Computed values

DFT (PBEsol) run on trigonal Mn₂NiS₂Se [#156] (remark: doubtful) finished: density of states within about 0.2 eV of the Fermi level = 0.532 states/eV per atom, spin polarisation near the Fermi level = 26.53 %, largest spin moment on one atom = 3.735 μB
PET-MAD-S 1.6 (machine-learned potential) run on CaMgCl4 [P4/mmm] finished: lowest optical phonon at the zone centre (negative if imaginary) = -103.5 cm⁻¹
DFT-LDA run on orthorhombic WMo₂ [#69] finished: density of states within about 0.2 eV of the Fermi level = 0.582 states/eV per atom, mean Fermi velocity = 7.330 10⁵ m/s
DFT (PBEsol) run on geikielite (magnesium titanate), -1% [112̄0] uniaxial strain (remark: doubtful: the k-points may have missed a band edge, or a crossing of bands) finished: electron effective mass = 3.53 m_e
DFT (PBEsol) run on hexagonal Ru₄GeSi [#187], at a pressure of 4 GPa finished: density of states within about 0.2 eV of the Fermi level = 1.380 states/eV per atom, spin polarisation near the Fermi level = -10.34 %
optB88-vdW run on orthorhombic rhenium tetraboride [#71], +2.25% equibiaxial strain in (010) finished: density of states within about 0.2 eV of the Fermi level = 0.224 states/eV per atom
PW91 run on trigonal Nb₆WC₂N₅ [#156], (0001) in-plane biaxial strain of +1.5%, no out-of-plane cell relaxation finished: density of states within about 0.4 eV of the Fermi level = 0.307 states/eV per atom
DFT (PBEsol) run on cubic Ba₂CaTeO₆ [#225], at a pressure of 6 GPa finished: calculated band gap = 3.7 eV
HSEsol run on hexagonal cadmium selenide finished: calculated smallest direct gap = 1.511 eV [measured: band gap = 1.7 eV (bulk)]
PET-OMAD-S (machine-learned potential) run on trigonal InAl₂Sb₃ [#156] finished: shear modulus (Hill average) = 25.08 GPa, Young's modulus (Hill average) = 63.74 GPa, elastic constant C11 = 84.27 GPa, elastic constant C12 = 28.53 GPa, elastic constant C13 = 24.89 GPa, elastic constant C33 = 92.23 GPa
MACE-MPA-0 (machine-learned potential) run on PbSi2Ge3 [I-4m2], I-4m2 order finished: volume = 25 Å³/atom
PET-OMat-S (machine-learned potential) run on orthorhombic Hf₂RhGa [#47] finished: volume = 18 Å³/atom
r2SCAN meta-GGA run on Co [Fm-3m] finished: magnetic moment = 1.9 μB/atom [measured: saturation moment per atom = 1.7 μB (fcc, approximate value)]
DFT (PBEsol) run on InAl2P3 [P3m1], -2.4% biaxial strain in the (0001) plane finished: static dielectric constant = 11
r2SCAN meta-GGA run on zirconium disulfide, two-dimensional structure (remark: without LO-TO splitting) finished: highest zone-center phonon = 350 cm-1
PBE+D3(BJ) run on orthorhombic In₂BSb₃ [#44] finished: volume = 29 Å³/atom
DFT (PBE) run on rhombohedral NaLiNb₂O₆ [#146], +0.8% equibiaxial strain in (112̄0) finished: volume = 12 Å³/atom
HSE06@PBE run on theta-alumina finished: calculated band gap = 6.7 eV [measured: band gap = 7.4 eV (θ)]
DFT-LDA run on γ-Zn3P2O8 [P21/c], +2% uniaxial strain along [010] finished: hole mass (harmonic mean over directions) = 2.232 m_e
DFT (PBEsol) run on rhombohedral Al₂InGaO₆ [#146] finished: volume = 10 Å³/atom
DFT (PBEsol) run on fergusonite yttrium niobate, +1.5% [001] uniaxial strain finished: static dielectric constant = 21
GFN1-xTB (tight binding) run on Ge3Si2C [P3m1] finished: elastic Debye temperature = 315.5 K
DFT (PBEsol) run on tetragonal Hf₂SnSiO₈ [#119], +3% equibiaxial strain in (001) finished: calculated smallest direct gap = 3.386 eV
r2SCAN meta-GGA run on monoclinic LiMnMo₂O₈ [#15] finished: largest spin moment on one atom = 3.700 μB
optB88-vdW run on antiperovskite Sr₃SnO [#221] finished: shear modulus (Hill average) = 39.43 GPa, Young's modulus (Hill average) = 93.49 GPa, elastic constant C11 = 98.80 GPa, elastic constant C12 = 24.89 GPa, elastic constant C44 = 41.18 GPa, Poisson's ratio (Hill average) = 0.185
GFN1-xTB (tight binding) run on rhombohedral In₅P₄Sb [#160], -1% equibiaxial strain in (112̄0) finished: volume = 27 Å³/atom
PET-OMat-S (machine-learned potential) run on Na2MnO3 [C2/m] (remark: not the ground state) finished: volume = 11 Å³/atom
DFT (PBE) run on cubic TiNi₅ [#216], in the ZrNi₅ lattice finished: calculated band gap = 0.0 eV
PET-OMAD-S (machine-learned potential) run on orthorhombic HfNbTi₂Si₄ [#47] finished: shear modulus (Hill average) = 36.28 GPa, Young's modulus (Hill average) = 100.1 GPa
r2SCAN+rVV10 run on tetragonal TaRhCo₂ [#123] (remark: doubtful: it includes the strain energy of another functional's geometry) finished: formation energy = -0.2 eV/atom
r2SCAN meta-GGA run on rhombohedral La₂NiZnS₆ [#148] finished: density of states at the Fermi level = 0.329 states/eV per atom
r2SCAN meta-GGA run on ReSSe, sheet (remark: doubtful) finished: work function = 4.2 eV